Crystal; System; Method; Remark; Result
bare Nb(110) surface; ordered monolayer of the carboxylic acid C19H38O2 (R-COOH → RCOO* + ½ H2, R = octadecyl), molecules packed at 5.21 per nm², 2 to a cell; rev-vdW-DF2; "this kind of calculation missed its lab check; such tilts were far too large; a carboxylate has bent over, and binds through its carbon too"; mean tilt angle θ of the tails relative to the surface normal 31.5 °
fluorinated bixbyite In2O3(111), with 3.4 bridging F per nm²; recoil ejection of InF from the surface, kick along the outward normal to the group InF as a whole with ligands that it shared with its neighbours, which has 3 In-O, 2 In-F and 2 F-In bonds to the surface and whose In lies 1.50 Å below the highest atom, 1.78 nm² cell at 0 K, one trajectory after a recoil of 12.94 eV; r²SCAN molecular dynamics; -; "increase in potential energy at t = 13.62 fs 1.51 eV; increase in potential energy at t = 25.08 fs 2.94 eV; increase in potential energy at t = 40.47 fs 4.85 eV; increase in potential energy at t = 57.73 fs 6.72 eV; increase in potential energy at t = 80.47 fs 7.89 eV; increase in potential energy at t = 107.47 fs 9.15 eV"
polar orthorhombic (Pca21) HfO2 with N on 3.12% of the anion sites and compensating vacancies on 1.56% of the O sites; (111) film at +2% biaxial strain, Hf32O61N2 cell, uniform polarization reversal with the polar and spacer layers swapping roles; HSE06 on r²SCAN+rVV10 geometries; "not checked against measurements; may be too low, as this method's own top may lie elsewhere; another path to the same state is lower"; ferroelectric switching barrier 53.0 meV per formula unit
In-substituted ZnO in the rocksalt structure (cation-site occupancy: 12.5% In, 6.25% compensating vacancies); zero stress, one Zn39In6O48 special quasirandom structure (SQS); DFT-r2SCAN; the same calculation in r2SCAN+rVV10 missed its lab check; energy difference from the wurtzite phase, E − E_wurtzite 90.9 meV per formula unit
the reaction Al(CH3)2* + ZrCl4* → Al(CH3)2Cl* + ZrCl3* on Al-terminated D023-ZrAl3(110); -; r²SCAN+rVV10//rev-vdW-DF2; the same calculation in rev-vdW-DF2 missed its lab check; Ea relative to separately adsorbed reactants 0.95 eV
α-cristobalite SiO2(101) with 4.9 single silanols per nm²; band of the O-H stretch of weakly hydrogen-bonded OH bonded to Si (2 modes per cell) at the reacting site before the step O-Ru(C5H5)* + HCOOH → O-Ru(O2CH)* + CpH (earlier: RuCp2 binds at O-H and loses Cp as CpH), 1.6 nm² cell; r²SCAN+rVV10; not checked against measurements; out-of-plane IR intensity per cell 17 km/mol
amorphous In-Zn-O with In:Zn = 1:1; O atom (bonded to 3 In at 2.09 to 2.17 Å), defect-free quenched configuration #5; DFT-r2SCAN; "such values missed their lab check; a learned potential made the glass"; "oxygen-17 quadrupolar coupling C_Q -3.68 MHz; quadrupolar asymmetry 0.68"
zinc-blende boron nitride; missing boron atom neighboring carbon on the nitrogen site, -2 charge state, C_3v configuration; DFT-r2SCAN; -; "mean C–B distance (defect C to 3 B neighbours) 1.551 angstrom; net integrated spin magnetization 0 μ_B"